Calculated properties

Q: What does r²SCAN give for CaAlGe2 (P-3m1)?
A: The net magnetic moment μ is 0.0 μ_B/atom.

Task: estimate the HSEsol result for Zn$_{14}$AuGaTi$_{16}$O$_{48}$ (#146).
Answer: computed VBM–CBM gap 3.4 eV

Q: What does HSE06 give for Y15NiGe16O56 (Cm)?
A: The computed VBM–CBM gap is 2.0 eV.

Q: What does RPBE give for the (103) surface of CePd2In6Sn (I4/mmm)?
A: The workfunction is 3.4 eV.

Task: estimate the r²SCAN result for zinc aluminum tin nitride (ZnAl$_{2}$SnN$_{4}$) (#121).
Answer: B$_{0}$ 181 GPa

Task: estimate the r2SCAN+rVV10 result for Sc$_{4}$Te$_{5}$Se (#12).
Answer: theoretical density 5.23 g/cm^3, decomposition energy (negative if stable) 90 meV atom⁻¹, atomisation energy per atom 4.65 eV per atom and Fermi-level density of states 0.17 per eV per atom

Task: estimate the r²SCAN result for a single lithium impurity atom in intermetallic LiCu$_{47}$Sn$_{16}$ (#8).
Answer: dopant solution energy -0.57 eV, dissolution energy per dopant atom at saturation 0.23 eV, change in supercell volume induced by a single dopant atom 0.9 Å³ and dopant–vacancy binding energy 0.02 eV

Task: estimate the r2SCANh result for Cu$_{4}$Al$_{4}$(TeO$_{4}$)(SO$_{4}$)$_{7}$ (#8).
Answer: cell volume per atom 13 Å3/atom

Q: What does HSE06+D3 give for AgIn3Sb2Te2 (P-4m2)?
A: The net magnetic moment μ is 0.0 μ_B/atom.

Task: estimate the r²SCAN result for cobalt nickel aluminum silicide (CoNi$_{2}$AlSi$_{5}$) (#15).
Answer: net magnetic moment μ 0.0 μ_B/atom

Task: estimate the r2SCAN+D4 result for yttrium telluride (YTe$_{3}$) (#63).
Answer: E$_{form}$ -1.1 eV per atom

Task: estimate the an optimally tuned hybrid (PBE-based) result for zinc indium tin oxide (ZnIn$_{2}$SnO$_{6}$) (#146).
Answer: tuned short-range Fock exchange fraction α 23.3 % and spread of the Wannier function used for tuning 1.12 Å²

Task: estimate the r²SCAN result for the (10$\bar{1}$0) surface plane of manganese gallium silicide (Mn$_{2}$Ga$_{2}$Si) (#164).
Answer: workfunction 4.4 eV

Q: What does HSEsol give for Pb7CdSn24Te32 (R3m)?
A: The E$_{form}$ is -0.3 eV per atom.

Q: What does r²SCAN give for ZrTaC (C2/m)?
A: The theoretical density is 10.23 g/cm^3, the decomposition energy (negative if stable) is 69 meV atom⁻¹, the atomisation energy per atom is 7.74 eV per atom and the Fermi-level density of states is 0.58 per eV per atom.

Q: What does r2SCAN+rVV10 give for Bi4CdSe7 (P-3m1)?
A: The theoretical density is 7.44 g/cm^3, the decomposition energy (negative if stable) is 4 meV atom⁻¹ and the atomisation energy per atom is 3.02 eV per atom.

Task: estimate the G0W0@r2SCAN, before the exciton result for mercury cadmium sulfide (HgCd$_{3}$S$_{4}$) (#215).
Answer: one-shot GW bandgap before subtracting the exciton binding energy 1.77 eV

Task: estimate the the study of adsorption in HSE06+D4 (starting from r2SCAN's structures) result for the (110) surface plane of intermetallic Ti$_{2}$PdCu$_{2}$ (#129).
Answer: H* adsorption energy ΔE$_{ads}$ (hybrid DFT, HSE06+D4) -1.06 eV, CO adsorption energy (HSE06+D4) -3.54 eV and HSE06-D4 adsorption energy of H relative to that of CO 2.48 eV

Q: What does r²SCAN give for titanium arsenide (TiAs) (#194)?
A: The B$_{0}$ is 127 GPa.

Task: estimate the r²SCAN result for the (110) surface of GdHfRh2 (Fm-3m).
Answer: workfunction 3.6 eV

Q: What does r²SCAN give for the (11-20) surface of CoNiSi4 (R-3m) (no spin)?
A: The E$_{surf}$ is 1.7 J m⁻².

Task: estimate the r²SCAN result for yttrium nickel sulfide (Y$_{2}$NiS) (#63).
Answer: cell volume per atom 21 Å3/atom

Task: estimate the r²SCAN result for the (010) surface plane of tantalum manganese boride (TaMnB$_{3}$) (#63) (remark: on (010), O next to Mn, H to B and Mn).
Answer: DFT-r2SCAN reaction barrier for H$_{2}$O dissociation from the adsorbed molecular precursor 0.79 eV, ΔE‡_diss from H$_{2}$O(g) (r²SCAN) 0.29 eV and r2SCAN TS energy for H$_{2}$O dissociation relative to the gas-phase molecule and clean surface 0.292 eV

Task: estimate the r2SCAN with the RPA's correction result for a neutral Al vacancy in LaZn2Al2 (I4/mmm).
Answer: aluminum vacancy energy E$_{vac}$ with the random-phase approximation (RPA) correction 2.13 eV

Task: estimate the r²SCAN result for TbNiAl (P-62m).
Answer: B$_{0}$ 98 GPa

Task: estimate the r2SCAN+rVV10 result for the (11$\bar{2}$) surface plane of Cu$_{2}$CdSiSe$_{3}$S (#8).
Answer: E$_{surf}$ 0.6 J m⁻²

Task: estimate the r²SCAN result for the (102) surface plane of Cu$_{7}$AuP$_{8}$N$_{16}$ (#82) (remark: may be polar).
Answer: E$_{surf}$ 1.5 J m⁻²

Task: estimate the RPBE result for the (001) surface plane of titanium molybdenum nitride (Ti$_{4}$MoN$_{4}$) (#87).
Answer: RPBE E$_{ads}$(N$_{2}$, molecular) -0.58 eV

Q: What does r²SCAN give for calcium niobium oxide (Ca$_{3}$Nb$_{2}$O$_{8}$) (#166)?
A: The E$_{form}$ is -3.1 eV per atom.

Task: estimate the r²SCAN result for the (010) surface of Cu2SnSe2S (Cmc21).
Answer: E$_{surf}$ 0.3 J m⁻²

Q: What does G0W0@r2SCAN (with r2SCAN's spin-orbit coupling added) give for LiAlSe2 (I-42d)?
A: The computed G0W0+SOC direct band gap is 4.81 eV and the computed E$_{g}$,dir − E$_{g}$ (G0W0+SOC) is 0.00 eV.

Q: What does r²SCAN give for the (001) surface plane of ruarsite (RuAsS) (#14)?
A: The workfunction is 5.0 eV.